DFT results

Q: What does PET-OMat-S (machine-learned potential) give for Ta7CrAu4 (I4mm)?
A: The bulk modulus K is 190 GPa.

Task: estimate the DFT-HSE06 result for tetragonal FrRb$_2$TaTe$_4$ (I$\bar{4}$2m).
Answer: average electron effective mass 0.78 m₀

Task: estimate the rev-vdW-DF2 result for tetragonal RbPb$_2$F$_5$ (I4/mmm) (remark: doubtful).
Answer: cell length c 13.58 Å

Task: estimate the r²SCAN-L result for orthorhombic TaMoRuCo$_5$ (Pmm2).
Answer: mean density of states in a window of roughly ±0.2 eV centred on E$_F$ 0.818 states/eV per atom

Task: estimate the r²SCAN+rVV10 result for orthorhombic IrTeBr (Pmmn).
Answer: calculated bandgap 0.00 eV

Q: What does DFT-PBEsol give for Sc2TiP3 (P-3m1)?
A: The calculated bandgap is 0.00 eV.

Task: estimate the DFT-PBEsol result for orthorhombic Co$_2$Ge (Pnma) (remark: doubtful).
Answer: magnetic moment per atom 0.32 Bohr magnetons per atom

Task: estimate the DFT-PBE result for Sc2VSi2 (C2/m).
Answer: maximum local spin moment 0.000 Bohr magnetons

Q: What does DFT-PBEsol give for EuAuAg (C2/m)?
A: The mean density of states in a window of roughly ±0.2 eV centred on E$_F$ is 1.520 states/eV per atom, the spin polarization near E$_F$ is 79.64 % and the maximum local spin moment is 6.545 Bohr magnetons.

Task: estimate the mBEEF result for triclinic BaSc$_2$Te$_4$O$_{12}$ (P$\bar{1}$) (-3.6% [100] uniaxial strain, lateral dimensions fixed).
Answer: median optical excitation energy 7.805 eV

Task: estimate the DFT-r2SCAN result for tetragonal PtTeO (P4/nmm) (keeping the NiTeO lattice).
Answer: mean density of states in a window of roughly ±0.4 eV centred on E$_F$ 0.442 states/eV per atom

Q: What does SevenNet-0 (machine-learned potential) give for orthorhombic CdGa$_3$ (Cmmm) (+2% [010] uniaxial strain, lateral dimensions fixed)?
A: The energy relative to the unstrained structure is 0.917 meV/atom and the σ$_{uniaxial}$ (tensile > 0) is 0.703 GPa.

Q: What does DFT-r2SCAN give for orthorhombic BaPd$_2$In$_5$ (Immm)?
A: The mean density of states in a window of roughly ±0.2 eV centred on E$_F$ is 0.318 states/eV per atom.

Q: What does DFT-r2SCAN give for a sheet of Ge$_2$Bi$_2$Se$_5$ (strained +1% along both in-plane axes)?
A: The average electron effective mass is 0.13 m₀.

Task: estimate the GAM result for tetragonal RhNi$_3$Cu$_4$ (I4/mmm) (external pressure of 15 GPa).
Answer: magnetic moment per atom 0.22 Bohr magnetons per atom

Task: estimate the DFT-HSE06 result for trigonal Cd$_3$Zn$_5$S$_4$Se$_4$ (P3m1) (external pressure of 4 GPa).
Answer: mean atomic volume 22.2 Å3/atom